Computed values

amorphous indium gallium zinc oxide with an atomic ratio of In:Ga:Zn = 3:2:1, O atom (bonded to 2 In, 1 Ga and 1 Zn; 3.15 Å from the defect) at an O vacancy (charge 0; the missing O was bonded to 2 In and 2 Ga; nearest metals Ga at 1.7 Å, Ga at 1.8 Å, In at 2.0 Å, In at 2.4 Å and In at 3.5 Å) by LAK on r2SCAN geometries (remark: such values missed their lab check; a learned potential made the glass; includes a lasting rearrangement of the glass) => ¹⁷O quadrupole coupling constant (C_Q) 2.71 MHz
amorphous indium gallium zinc oxide with an atomic ratio of In:Ga:Zn = 2:1:2, O atom (neighbours Ga at 1.84 Å (which has 4 O), Zn at 2.00 Å (4 O), Zn at 2.07 Å (3 O), Zn at 2.28 Å (4 O); 2.63 Å from the defect) at interstitial H (charge -1; as H on metal; nearest metals Zn at 1.7 Å, Zn at 1.7 Å, In at 3.2 Å, In at 3.2 Å and Zn at 3.5 Å) by HSE06 on r2SCAN geometries (remark: such values missed their lab check; a learned potential made the glass; usually not the lowest form at this charge) => ¹⁷O quadrupole coupling constant (C_Q) 4.23 MHz, EFG tensor asymmetry 0.82
amorphous In-Ga mixed oxide with a molar In-to-Ga ratio of 1:1, O atom (bonded to 2 In and 1 Ga; 2.96 Å from the defect) (the higher in coupling of 2 such) at interstitial H (charge -1; as H on metal; nearest metals In at 1.8 Å, In at 2.0 Å, Ga at 3.1 Å, Ga at 3.5 Å and Ga at 3.7 Å) by HSE06 on r2SCAN geometries (remark: such values missed their lab check; a learned potential made the glass; usually not the lowest form at this charge) => ¹⁷O quadrupole coupling constant (C_Q) 4.92 MHz
amorphous Ga-Zn mixed oxide with a molar Ga-to-Zn ratio of 1:2, O atom (bonded to 1 Ga and 3 Zn; 2.98 Å from the defect) at an O vacancy holding one H (charge -1; as H on metal; the missing O was bonded to 1 Ga and 3 Zn; nearest metals Zn at 1.7 Å, Ga at 1.9 Å, Zn at 1.9 Å, Zn at 2.0 Å and Zn at 3.5 Å) by HSE06 on r2SCAN geometries (remark: such values missed their lab check; a learned potential made the glass; it may ionize in a larger cell; metals trap two of the electrons, and in HSE06 such forms are almost never as stable as charge +1) => ¹⁷O quadrupole coupling constant (C_Q) -3.23 MHz
amorphous In-Zn mixed oxide with a molar In-to-Zn ratio of 1:5, O atom (bonded to 1 In and 3 Zn; 3.01 Å from the defect) at an O vacancy holding one H (charge +1; as H on metal; the missing O was bonded to 1 In and 3 Zn; nearest metals In at 2.0 Å, Zn at 2.1 Å, Zn at 2.3 Å, Zn at 3.1 Å and Zn at 3.2 Å) by LAK on r2SCAN geometries (remark: such values missed their lab check; a learned potential made the glass) => ¹⁷O quadrupole coupling constant (C_Q) -1.56 MHz
amorphous In-Ga mixed oxide with a molar In-to-Ga ratio of 2:1, O atom (bonded to 4 In; 3.37 Å from the defect) at an O vacancy (charge +2; the missing O was bonded to 2 In and 1 Ga; nearest metals Ga at 2.0 Å, In at 2.3 Å, In at 2.6 Å, Ga at 2.9 Å and Ga at 3.7 Å) by LAK on r2SCAN geometries (remark: such values missed their lab check; a learned potential made the glass) => ¹⁷O quadrupole coupling constant (C_Q) -2.43 MHz
amorphous In-Zn mixed oxide with a molar In-to-Zn ratio of 2:1, O atom (bonded to 2 In and 2 Zn; 2.70 Å from the defect) at an O vacancy holding two H (charge +2; as one H on metal and a hydroxyl; the missing O was bonded to 4 In; nearest metals In at 1.9 Å, In at 2.0 Å, In at 2.4 Å, In at 2.6 Å and In at 3.3 Å) by HSE06 on r2SCAN geometries (remark: such values missed their lab check; a learned potential made the glass; includes a lasting rearrangement of the glass) => ¹⁷O quadrupole coupling constant (C_Q) 4.25 MHz
amorphous indium gallium zinc oxide with an atomic ratio of In:Ga:Zn = 1:1:4, O atom (bonded to 1 In, 1 Ga and 2 Zn at 1.87 to 2.14 Å) (the lower in coupling of 2 such), quenched, defect-free, sample ID 5 by LAK on r2SCAN geometries (remark: such values missed their lab check; a learned potential made the glass) => ¹⁷O quadrupole coupling constant (C_Q) -2.49 MHz
amorphous In-Ga-Zn oxide (In:Ga:Zn = 2:3:1), O atom (bonded to 3 In and 1 Ga; 3.08 Å from the defect) at an O vacancy holding two H (charge +2; as one H on metal and a hydroxyl; the missing O was bonded to 1 In and 2 Ga; nearest metals Ga at 1.9 Å, In at 2.1 Å, Ga at 2.5 Å, In at 3.1 Å and Ga at 3.5 Å) by LAK on r2SCAN geometries (remark: such values missed their lab check; a learned potential made the glass; the sign means little, as η is near 1) => ¹⁷O quadrupole coupling constant (C_Q) -2.60 MHz
amorphous In-Ga mixed oxide with a molar In-to-Ga ratio of 1:2, O atom (bonded to 3 In and 1 Ga; 2.97 Å from the defect) at an O vacancy holding one H (charge -1; as H on metal; the missing O was bonded to 2 Ga; nearest metals Ga at 1.4 Å, Ga at 1.7 Å, Ga at 2.6 Å, In at 2.9 Å and In at 3.5 Å) by HSE06 on r2SCAN geometries (remark: such values missed their lab check; a learned potential made the glass; metals trap two of the electrons, and in HSE06 such forms are almost never as stable as charge +1) => ¹⁷O quadrupole coupling constant (C_Q) 1.54 MHz
amorphous indium gallium zinc oxide with an atomic ratio of In:Ga:Zn = 3:1:1, O atom (bonded to 3 In and 1 Zn; 3.26 Å from the defect) at an O vacancy with one H 2.8 Å away (charge -1; as H on metal; the missing O was bonded to 3 In; the metals nearest to the vacant site are In at 1.6 Å, In at 1.8 Å, In at 2.3 Å, In at 3.2 Å and Ga at 3.6 Å) by HSE06 on r2SCAN geometries (remark: such values missed their lab check; a learned potential made the glass; it may ionize in a larger cell; metals trap two of the electrons, and in HSE06 such forms are almost never as stable as charge +1) => ¹⁷O quadrupole coupling constant (C_Q) 2.45 MHz
amorphous In-Zn mixed oxide with a molar In-to-Zn ratio of 1:3, O atom (bonded to 1 In and 3 Zn; 3.17 Å from the defect) at an O vacancy (charge +2; the missing O was bonded to 2 In and 2 Zn; nearest metals In at 2.4 Å, In at 2.5 Å, Zn at 2.5 Å, Zn at 2.9 Å and Zn at 2.9 Å) by HSE06 on r2SCAN geometries (remark: such values missed their lab check; a learned potential made the glass) => ¹⁷O quadrupole coupling constant (C_Q) 2.82 MHz
InGaZnO$_4$ (amorphous), O atom (bonded to 2 In, 1 Ga and 1 Zn; 3.44 Å from the defect) at an O vacancy with one H 3.4 Å away (charge -1; as H on metal; the missing O was bonded to 3 In and 1 Ga; the metals nearest to the vacant site are Ga at 1.5 Å, Zn at 1.9 Å, Ga at 2.2 Å, Zn at 3.2 Å and Ga at 3.3 Å) by LAK on r2SCAN geometries (remark: such values missed their lab check; a learned potential made the glass; metals trap two of the electrons, and in HSE06 such forms are almost never as stable as charge +1) => ¹⁷O quadrupole coupling constant (C_Q) 1.88 MHz
amorphous indium gallium zinc oxide with an atomic ratio of In:Ga:Zn = 4:1:1, O atom (bonded to 3 In at 2.11 Å), quenched, defect-free, sample ID 5 by r2SCAN with semicore states (remark: such values missed their lab check; a learned potential made the glass) => ¹⁷O quadrupole coupling constant (C_Q) 3.46 MHz
amorphous In-Ga-Zn oxide (In:Ga:Zn = 2:1:3), O atom (bonded to 2 In and 1 Zn; 3.58 Å from the defect) at an O vacancy (charge 0; the missing O was bonded to 2 In and 1 Zn; nearest metals In at 1.7 Å, In at 2.2 Å, Zn at 2.4 Å, In at 3.0 Å and In at 3.1 Å) by LAK on r2SCAN geometries (remark: such values missed their lab check; a learned potential made the glass) => ¹⁷O quadrupole coupling constant (C_Q) 4.06 MHz
amorphous In-Ga mixed oxide with a molar In-to-Ga ratio of 3:1, O atom (bonded to 3 In and 1 Ga; 3.91 Å from the defect) at an O vacancy holding two H (charge 0; as two H on metals; the missing O was bonded to 2 In and 2 Ga; nearest metals Ga at 1.8 Å, In at 2.3 Å, Ga at 2.5 Å, In at 2.6 Å and Ga at 3.5 Å) by HSE06 on r2SCAN geometries (remark: such values missed their lab check; a learned potential made the glass) => ¹⁷O quadrupole coupling constant (C_Q) 4.23 MHz
amorphous In-Zn oxide (In:Zn = 1:2), O atom (bonded to 3 In and 1 Zn; 3.20 Å from the defect) at an O vacancy (charge +2; the missing O was bonded to 1 In and 3 Zn; nearest metals Zn at 1.6 Å, Zn at 2.2 Å, Zn at 2.2 Å, In at 3.2 Å and In at 3.3 Å) by r2SCAN (remark: such values missed their lab check; a learned potential made the glass; includes a lasting rearrangement of the glass) => ¹⁷O quadrupole coupling constant (C_Q) 2.78 MHz, EFG tensor asymmetry 0.16
amorphous indium gallium zinc oxide with an atomic ratio of In:Ga:Zn = 10:1:1, O atom (bonded to 3 In and 1 Ga at 1.90 to 2.41 Å), quenched, defect-free, sample ID 6 by r2SCAN with semicore states (remark: such values missed their lab check; a learned potential made the glass; the sign means little, as η is near 1) => ¹⁷O quadrupole coupling constant (C_Q) 2.33 MHz
amorphous indium gallium zinc oxide with an atomic ratio of In:Ga:Zn = 1:4:1, O atom (bonded to 1 In, 1 Ga and 1 Zn; 2.78 Å from the defect) at interstitial H (charge -1; as H on metal; nearest metals Ga at 1.8 Å, In at 1.9 Å, Ga at 2.8 Å, Ga at 3.0 Å and Zn at 3.2 Å) by LAK on r2SCAN geometries (remark: such values missed their lab check; a learned potential made the glass; usually not the lowest form at this charge) => ¹⁷O quadrupole coupling constant (C_Q) 4.60 MHz
amorphous Ga-Zn oxide (Ga:Zn = 1:5), O atom (bonded to 1 Ga and 2 Zn; 2.98 Å from the defect) at an O vacancy (charge 0; the missing O was bonded to 1 Ga and 3 Zn; nearest metals Zn at 1.4 Å, Zn at 1.8 Å, Zn at 1.9 Å, Ga at 3.0 Å and Zn at 3.4 Å) by HSE06 on r2SCAN geometries (remark: such values missed their lab check; a learned potential made the glass; includes a lasting rearrangement of the glass) => ¹⁷O quadrupole coupling constant (C_Q) -4.85 MHz
Ga$_2$O$_3$ (amorphous), O atom (bonded to 3 Ga; 3.01 Å from the defect) at interstitial H (charge -1; as a hydroxyl; nearest metals Ga at 2.3 Å, Ga at 2.3 Å, Ga at 2.4 Å, Ga at 2.5 Å and Ga at 2.9 Å) by HSE06 on r2SCAN geometries (remark: such values missed their lab check; a learned potential made the glass; metals trap two of the electrons; includes a lasting rearrangement of the glass) => ¹⁷O quadrupole coupling constant (C_Q) 6.21 MHz
amorphous In2O3, O atom (bonded to 4 In; 3.23 Å from the defect) at two interstitial H from a split H2 (charge 0; as one H on metal and a hydroxyl; the metals nearest to either H are In at 1.7 Å, In at 2.7 Å, In at 2.8 Å, In at 2.9 Å and In at 3.2 Å) by r2SCAN (remark: such values missed their lab check; a learned potential made the glass; includes a lasting rearrangement of the glass) => ¹⁷O quadrupole coupling constant (C_Q) -2.47 MHz, EFG tensor asymmetry 0.71
amorphous indium gallium zinc oxide with an atomic ratio of In:Ga:Zn = 5:1:6, O atom (bonded to 2 In and 3 Zn; 2.71 Å from the defect) at an O vacancy holding one H (charge +1; as H on metal; the missing O was bonded to 1 In and 2 Zn; nearest metals Zn at 1.9 Å, Zn at 2.0 Å, In at 2.3 Å, Zn at 2.8 Å and Zn at 3.1 Å) by HSE06 on r2SCAN geometries (remark: such values missed their lab check; a learned potential made the glass; includes a lasting rearrangement of the glass) => ¹⁷O quadrupole coupling constant (C_Q) 1.93 MHz
amorphous indium gallium zinc oxide with an atomic ratio of In:Ga:Zn = 2:1:1, O atom (bonded to 2 In and 1 Ga; 2.85 Å from the defect) at interstitial H (charge +1; as a hydroxyl; nearest metals Ga at 2.4 Å, Ga at 2.6 Å, Ga at 2.8 Å, In at 3.1 Å and Zn at 3.1 Å) by r2SCAN (remark: such values missed their lab check; a learned potential made the glass) => ¹⁷O quadrupole coupling constant (C_Q) 5.54 MHz, EFG tensor asymmetry 0.58